| Formula | Space group | Case | Functional | Result |
|---|---|---|---|---|
| TaTiW2 | Pmma | 2 + 2 superlattice | r²SCAN | reflectivity R(λ = 589 nm) 44.87 %; RI at 589 nm 2.669; absorption index k at 589 nm 2.430; RI at 193 nm 1.239; absorption index k at 193 nm 3.099 |
| YbPtPb2 | P4/mmm | - | GGA-PBEsol | reflectivity R(λ = 589 nm) 71.61 %; RI at 589 nm 1.865; absorption index k at 589 nm 4.250; RI at 193 nm 1.237; absorption index k at 193 nm 1.631 |
| ZrTa2N | P4/nmm | - | r²SCAN | reflectivity R(λ = 589 nm) 53.54 %; RI at 589 nm 2.369; RI at 193 nm 2.080; absorption index k at 193 nm 2.511 |
| D019 Ti3Sn | - | - | r²SCAN | reflectivity R(λ = 589 nm) 51.82 %; RI at 589 nm 3.038; absorption index k at 589 nm 2.986; RI at 193 nm 1.652; absorption index k at 193 nm 2.507 |